Simulation summary

With HSE06 + spin-orbit coupling, we obtain for electrons in LiTcO4·3H2O in P63mc (remark: The electrons are so heavy that they may hop rather than move in bands, which the calculation assumes) an absolute Seebeck coefficient S(T = 600 K) at doping level N = 1e+18 cm⁻³ of -905 uV/K, an absolute Seebeck coefficient S(T = 600 K) at doping level N = 1e+19 cm⁻³ of -706 uV/K, an absolute Seebeck coefficient S(T = 600 K) at doping level N = 1e+20 cm⁻³ of -508 uV/K and an absolute Seebeck coefficient S(T = 600 K) at doping level N = 1e+21 cm⁻³ of -308 uV/K.